First-principles data

formula	case	theory	remark	Al 2p core-electron binding energy (CEBE) from the Fermi level, with one-line calibration to experiment [eV]
a-HfO$_{2}$/a-SiO$_{2}$ MIM structure (TiN(001) electrodes, added O dose of 1.7 × 10¹⁴ atoms/cm²)	added Al atom (bonded to 5 O at 1.85 to 1.95 Å; 2.3 Å into the amorphous HfO2 from the electrode's outer plane) at Al on N's site (2.3 Å into the amorphous HfO2 from the electrode's outer plane) in a stack	LAK ΔSCF on r2SCAN geometries	atoms' shifts narrowly missed their lab check; one small model of the interface; includes a wider rearrangement of the stack; atoms move off their sites; the oxide's binding energies are probably too high	75.66